Simulation summary

Within LDA, AlCa2O6Ta [Fm-3m] is found to have a formation enthalpy of -3.6 eV atom⁻¹.
MgSe2Te3Zn4 [P1] was studied in MACE-MPA-0 (machine-learned potential), where its formation enthalpy equals -0.7 eV atom⁻¹.
Within PBEsol, Cu4MgSn [F-43m] is found to have a formation enthalpy of -0.1 eV atom⁻¹.
HfPdPtY [F-43m] was studied in HSE06, where its formation enthalpy equals -1.0 eV atom⁻¹.
Within MACE-MPA-0 (machine-learned potential), MgN4SiY2 [I-42m] is found to have a formation enthalpy of -1.2 eV atom⁻¹.
Within HSE06, Al3Cu3S5Se [P31m] is found to have a formation enthalpy of -0.8 eV atom⁻¹.
Within HSE06, Pt3Sc2Ti [Immm] is found to have a formation enthalpy of -1.3 eV atom⁻¹.
Within MACE-MPA-0 (machine-learned potential), B2CaO6Zr [R-3c] is found to have a formation enthalpy of -3.1 eV atom⁻¹.
Within r2SCAN, CdF4Rb2 [I4/mmm] is found to have a formation enthalpy of -2.8 eV atom⁻¹.
W2HfMoS8 [P3m1] was studied in r2SCAN (remark: doubtful: it includes the strain energy of another functional's geometry), where its formation enthalpy equals -1.1 eV atom⁻¹.
SnV [P6/mmm] was studied in HSE06 (remark: doubtful: it includes the strain energy of another functional's geometry), where its formation enthalpy equals -0.1 eV atom⁻¹.
Within r2SCAN, YWO4 [Cmmm] is found to have a formation enthalpy of -2.8 eV atom⁻¹.